{"formula": "a-In–Ga–Zn–O with cation ratio In:Ga:Zn = 5:1:3", "case": "O atom (neighbours Zn at 1.96 Å (which has 3 O), In at 2.10 Å (6 O), Zn at 2.10 Å (5 O), In at 2.21 Å (5 O); 3.01 Å from the defect) at an O vacancy (charge +1; the missing O was bonded to 2 In and 2 Zn; nearest metals Zn at 1.7 Å, In at 2.1 Å, In at 2.2 Å, Zn at 2.9 Å and Zn at 3.4 Å)", "xc": "HSE06 on r2SCAN geometries", "remark": "not checked against measurements; a learned potential made the glass; the structure isn't a minimum in HSE06; it may ionize in a larger cell; this form is never the stable one in HSE06", "isotropic component of the ¹⁷O hyperfine tensor [MHz]": -41.4, "principal ¹⁷O HFCC (smallest in magnitude) [MHz]": -34.1, "intermediate-magnitude ¹⁷O A-tensor principal component [MHz]": -34.3, "largest-magnitude principal value of the ¹⁷O hyperfine tensor [MHz]": -55.9}
{"formula": "Al(EtCp)Cl adsorbed on Al/Ir-terminated IrAl(110)", "xc": "rev-vdW-DF2", "net adsorbate charge (Bader partitioning of the electron density) [e]": 0.28, "ΔΦ_ads at an area of 1.02 nm² per adsorbate [eV]": -0.51, "harmonic ν_max of the adsorbate [1/cm]": 3066}
{"formula": "amorphous In-Zn oxide (In:Zn = 5:1)", "case": "O atom (bonded to 2 In and 2 Zn; to 3 In and 1 Zn without the defect; 2.93 Å from the defect) at an O vacancy holding two H (charge 0; as two H on metals; the missing O was bonded to 4 In and 1 Zn; nearest metals Zn at 1.7 Å, In at 2.4 Å, In at 2.6 Å, In at 2.7 Å and In at 2.7 Å)", "xc": "HSE06 on r2SCAN geometries", "remark": "such values missed their lab check; a learned potential made the glass", "¹⁷O C_Q [MHz]": -1.91}
{"formula": "the reaction AlH2* + NiCl2* → AlH2Cl* + NiCl* on Al/Ni-terminated NiAl(110)", "xc": "rev-vdW-DF2", "remark": "this method missed its lab check; the saddle is only one stage's, and another may be higher; DFT didn't follow the whole path", "E_act vs. separately adsorbed reactants [eV]": 0.13}
{"formula": "isolated neutral Tc–Pb diatomic system", "case": "lowest electronic state found, classical scattering by the repulsive part of the potential, by centre-of-mass energy", "xc": "scalar-relativistic Hartree-Fock", "remark": "not checked against measurements", "diffusion cross section at 100 eV [Å²]": 5.92, "diffusion cross section at 300 eV [Å²]": 3.72, "diffusion cross section at 1000 eV [Å²]": 2.11, "diffusion cross section at 3000 eV [Å²]": 1.18}
{"formula": "zinc-blende Si0.5Ge0.5", "sg": "No. 216", "case": "Co in an interstitial position (Co_i), an ordered alloy, net spin 2 μB at charge +1 and 3 μB at charge 0", "xc": "r²SCAN", "remark": "such values missed their lab check", "emission bandwidth at 0 K for electron capture by a center of charge +1 [eV]": 0.04, "emission bandwidth at 0 K for hole capture by a center of charge 0 [eV]": 0.04}
{"formula": "amorphous organosilicate dielectric (SiCOH) averaging 0.67 methyl groups per silicon atom (simulated as Si27C18O45H54)", "case": "reaction Si-O + HBr → Si-Br + H-O of one molecule with one Si-O bond, at one 1.64 Å bond picked for a low product, with the attacked Si bonded to 3 O and 1 C, and the leaving O to 2 Si at an angle of 134° to the bond", "xc": "r2SCAN on r2SCAN+rVV10 geometries", "remark": "barely checked against measurements; the glass is a bond-switching model; probably about 0.2 eV too low, to judge by coupled cluster on molecules", "ΔE‡ (relative to the separated gas molecule and glass) [eV]": 1.43, "activation energy Ea from the lowest-energy pre-reaction state at the bond [eV]": 1.35}
{"formula": "(2×1) Si(001) with H termination everywhere else", "case": "band of the umbrella of SiH3 bonded to Ge (one mode per cell) at the reacting site after the step SiH3CH3(g) → SiH3* + CH3* (at the two atoms of one dimer (bare Ge and bare Ge)), 2.4 nm² cell", "xc": "r2SCAN+rVV10", "remark": "the product may have lower forms", "vibrational frequency in the harmonic approximation [1/cm]": 856, "ω_harm (D in place of H) [1/cm]": 634}
{"formula": "aqueous Ge(OH)3-OGe(OH)3 + H3PO4 reaction (Ge–O cleavage, GeO2 cluster model)", "case": "3 further explicit waters, etchant at 1 mol/L, associative path", "xc": "ωB97M-V/C-PCM//B3LYP-D4", "remark": "this method missed its lab check", "effective activation Gibbs energy at 25 °C (maximum rise above the lowest preceding minimum, reactants included) [kJ mol⁻¹]": 40.3, "log10(k_Eyring/s⁻¹) per bond at 25 °C with 1 mol/L etchant": 5.7}
{"formula": "Al3O3N in the amorphous state", "case": "reaction Al-N + H2O → Al-OH + H-N of one molecule with one Al-N bond, at one 1.87 Å bond picked for a low transition state, with the attacked Al bonded to 3 O and 1 N, and the leaving N to 4 Al at angles of 87°, 116° and 129° to the bond", "xc": "rev-vdW-DF2 on r2SCAN+rVV10 geometries", "remark": "barely checked against measurements; a learned potential made the glass; other bonds change too; probably about 0.2 eV too low, to judge by coupled cluster on molecules; the search is unsure in glasses with a metal; includes the molecule's move from another atom, where it may react more easily; the attacked bond doesn't fully break", "activation energy Ea from the lowest-energy pre-reaction state at the bond [eV]": 0.57}
{"formula": "amorphous Al2O3 with 7.2 OH per nm²", "case": "H2 adsorbed on a full inhibitor layer of acetylacetone (enol) (bound by Hacac + OH* → C5H7O2* + H2O; 3.6 per nm²), 1.11 nm² cell", "xc": "r2SCAN+rVV10", "remark": "one patch of a glass that a learned potential made; the slab has a lower form", "Δμz of the cell on adsorption, with z along the outward normal and positive meaning positive end outward [e Å]": 0.00, "vibrational zero-point term in the adsorption energy [eV]": 0.08, "entropy of adsorption in the harmonic approximation at 250 °C and 1 bar [J/(mol K)]": -88}
{"formula": "isolated neutral As–Nb diatomic system", "case": "lowest electronic state found, relative to the separate atoms", "xc": "scalar-relativistic Hartree-Fock", "remark": "not checked against measurements", "pair potential V(r) at r = 2.2 Å [eV]": -0.020}
{"formula": "a-In–Ga–Zn–O with cation ratio In:Ga:Zn = 1:1:2", "case": "Ga atom (bonded to 4 O; 3.11 Å from the defect) at interstitial H (charge -1; as H on metal; nearest metals Ga at 1.6 Å, Zn at 2.1 Å, Ga at 2.6 Å, Zn at 2.7 Å and Ga at 3.1 Å)", "xc": "LAK on r2SCAN geometries", "remark": "such values missed their lab check; a learned potential made the glass; usually not the lowest form at this charge; the sign means little, as η is near 1", "quadrupole interaction constant C_Q of the ⁷¹Ga nucleus [MHz]": -13.5}
{"formula": "ordered In0.125Al0.875N", "sg": "No. 8", "case": "Gd-for-In substitution (Gd_In), an ordered alloy", "xc": "r²SCAN", "Bader charge of the Gd atom in charge state 0 [e]": 1.84}
{"formula": "Rh", "sg": "Fm-3m", "case": "randomly placed interstitial B atoms, 2.9 per 100 lattice sites", "xc": "LDA on PBEsol geometries", "density of states at the Fermi level [states/(eV atom)]": 1.2}
{"formula": "Ru", "sg": "No. 194", "case": "single Ru self-diffusion hop by the vacancy mechanism, 2.64 Å jump with fractional vector 0.33, 0.67, 0.5", "xc": "PBEsol + a wind-force scattering model", "remark": "the same calculation in r2SCAN missed its lab check; its sign is often wrong in transition metals", "electron-wind coefficient K = Z*_wind ρ for current along the jump (negative for a push along the electron flow) [micro-ohm cm]": 148}
{"formula": "the Σ37 (750)[001] symmetric tilt grain boundary in bcc Ta", "xc": "PBEsol + Landauer transport", "remark": "the same calculation in r2SCAN missed its lab check", "RA product [fΩ m²]": 0.512, "mean probability of electron backscattering at the interface [%]": 47.6, "conductance per area from the Landauer formula [×10¹⁵ S/m²]": 0.9293}
{"formula": "reaction C2H2* → 2 CH* on Mo/Si-terminated tetragonal MoSi2(110)", "xc": "rev-vdW-DF2", "remark": "not checked against measurements", "reaction energy with each species adsorbed separately [eV]": -0.79}
{"formula": "Er-doped wurtzite GaN with Er on 41.7% of cation sites", "case": "stress-free, one quasi-random Ga28Er20N48 cell", "xc": "r2SCAN+rVV10", "remark": "not checked against measurements", "√(C33^D/ρ) [km/s]": 5.41}
{"formula": "atomic H adsorbed on Ge(110), with one H on each top Ge atom", "case": "coverage 0.74 per nm²", "xc": "HSE06-D3//r2SCAN+rVV10", "remark": "not checked against measurements; at best metastable, as a reacted form is lower in r2SCAN+rVV10; a bond of the surface opens", "E_slab+ads − E_slab − E_ads,free [eV]": -0.91, "adsorption energy relative to ½ H2 [eV]": 1.35}
{"formula": "gas-phase fragmentation of the loose ion–neutral complex CHFBrI⁻ to I⁻ + CHFBr", "xc": "ωB97M-V//ωB97X-D3(BJ)", "remark": "not checked against measurements", "dissociation energy D_0 [eV]": 0.42}
{"formula": "bare Cu(111)", "case": "ordered monolayer of the sulfonic acid C6H6O3S (R-SO3H → RSO3* + ½ H2, R = phenyl), 3.64 molecules per nm², 1 per cell", "xc": "optB88-vdW on rev-vdW-DF2 geometries", "remark": "not checked against measurements", "per-molecule reaction energy ΔEr (from the uncoated surface and gaseous reactant, ΔEr < 0 favorable) [eV]": -1.39}
{"formula": "isolated neutral Sb–Os diatomic system", "case": "lowest electronic state found, classical scattering by the repulsive part of the potential, by centre-of-mass energy", "xc": "scalar-relativistic CCSD(T)", "remark": "not checked against measurements", "diffusion cross section at 100 eV [Å²]": 5.66, "diffusion cross section at 300 eV [Å²]": 3.72}
{"formula": "gas-phase dissociation TiCl3(OtBu)⁺ → TiCl3 + OtBu⁺ (rearranged)", "xc": "ωB97M-V//ωB97X-D3(BJ)", "remark": "not checked against measurements; the ion is at best metastable", "dissociation energy D_0 [eV]": -0.17}
{"formula": "Zr adatom on free-standing N-doped monovacancy graphene, with the 3 atoms around the C vacancy replaced by N", "xc": "r2SCAN+rVV10", "remark": "not checked against measurements; leaving the opening costs more", "through-sheet diffusion barrier from where the atom lands [eV]": 2.00}
{"formula": "SiO2 (amorphous, free surface OH: 1.4 nm⁻²)", "case": "etch step (*O)3SiF + HF(g) → (*O)2SiF2 + *OH (HF breaking the Si-O back bond), at the Si that starts bonded to F at 1.58, O at 1.62, O at 1.64 and O at 1.66 Å, whose 1.66 Å bond breaks, 1.45 nm² cell", "xc": "HSE06-D3(BJ)//r2SCAN+rVV10 with a ωB97M-V cluster correction", "remark": "not checked against measurements; one patch of a glass that a learned potential made; one site of one small amorphous model; the surface is metastable, as it has a lower form", "E_ads of the reactant (negative if bound) [eV]": -0.40, "energy of the product state with respect to the non-interacting reactants [eV]": -1.87}
{"formula": "gaseous SOCl2", "case": "name: thionyl chloride", "xc": "CCSD(T)//ωB97X-D3(BJ)", "adiabatic electron affinity (AEA) [eV]": 2.40}
{"formula": "amorphous In-Ga-Zn oxide (In:Ga:Zn = 1:2:1)", "case": "Zn atom (bonded to 4 O at 1.93 to 2.06 Å), defect-free, quenched sample 1", "xc": "HSE06 on r2SCAN geometries", "remark": "such values missed their lab check; a learned potential made the glass", "⁶⁷Zn C_Q [MHz]": -21.7}
{"formula": "HBr on the clean bixbyite In2O3(111) surface", "case": "coverage 0.56 per nm², intact", "xc": "RPBE-D3//r2SCAN+rVV10", "remark": "not checked against measurements; at best metastable, as a reacted form is lower in r2SCAN+rVV10", "E_slab+ads − E_slab − E_ads,free [eV]": -0.38}
{"formula": "ordered Hf0.5Zr0.5O2", "sg": "No. 7", "case": "W-for-Hf substitution (W_Hf), net spin 2 μB at charge 0 and 3 μB at charge -1", "xc": "r²SCAN", "remark": "the host also self-traps holes; from an extrapolated curve; such barriers missed their lab check, and real ones can be far lower", "Eb (Marcus), hole capture, q = -1 [eV]": 1.65}
{"formula": "free-standing HfO2 slab (parent phase: polar orthorhombic Pca21, orientation: (111), cation layers: 5)", "case": "polar axis c, with 2 × (O replaced by NH) on each face per 45 Å² cell", "xc": "r2SCAN+rVV10", "remark": "not checked against measurements", "bond length averaged over cation layer 1 counting inward from the face toward which the polarization points [Å]": 2.131, "bond length averaged over cation layer 2 counting inward from the face toward which the polarization points [Å]": 2.122, "bond length averaged over cation layer 3 counting inward from the face toward which the polarization points [Å]": 2.128, "bond length averaged over cation layer 4 counting inward from the face toward which the polarization points [Å]": 2.143, "bond length averaged over cation layer 5 counting inward from the face toward which the polarization points [Å]": 2.113}
{"formula": "adsorbate-free hexagonal La2O3(0001)", "case": "surface O atom (bonded to 6 La; 2.1 Å below the surface's top heavy atom; one of 9 alike)", "xc": "r2SCAN on r2SCAN+rVV10 geometries", "net Bader charge of the oxygen atom in the ground state [e]": -1.43}